DFT results

r²SCAN run on Zr5N6 in P63/mmc finished: theoretical density = 6.78 g/cm3, decomposition energy (negative if stable) = 235 meV/atom, energy of cohesion = 6.83 eV per atom, density of states at the Fermi level = 0.29 per eV per atom
DFT-LDA run on Ir3PtSn4 in Pmn21 finished: E_f = -0.32 eV per atom
r²SCAN run on Cu3Ta4O12 in C2/m finished: largest atom-resolved magnetic moment = 0.30 μB, magnetization = 0.00 T, energy by which FM order is favored over the best competing order = -3 meV per magnetic atom
r²SCAN run on Nb15Mn16Be in Fm-3m, (100)-oriented surface, no spin finished: γ_surf = 3.37 J/m^2
RPBE run on Sn5As6 in P-3m1, (0001)-oriented surface finished: DFT-RPBE CO adsorption energy = -0.01 eV, DFT-RPBE COOH adsorption energy = 0.62 eV, RPBE adsorption energy difference (CO minus COOH) = -0.63 eV
HSE run on Zn2InNbN4 in Pmn21 finished: theoretical band gap = 3.15 eV
r²SCAN run on W8ReAl2Si6 in I4mm finished: compression modulus = 251 GPa
r2SCAN+rVV10 run on NaSrSc2Zn6 in R3m finished: compression modulus = 32 GPa
r2SCAN+rVV10 run on CsSc12Hf8B4S18 in Pmm2 finished: atomic volume = 18.4 A^3/atom
r2SCANh run on InGa14SbO24 in P1 finished: atomic volume = 11.0 A^3/atom
r2SCAN+rVV10 run on NbTe2I2 in C2/m, (001)-oriented surface finished: γ_surf = 0.13 J/m^2
HSE run on rock-salt RbI in Fm-3m finished: theoretical band gap = 4.93 eV; vs experimental value: band gap 6.24 eV (from Wannier series limit, n=1 and 2 lines, optical exciton series)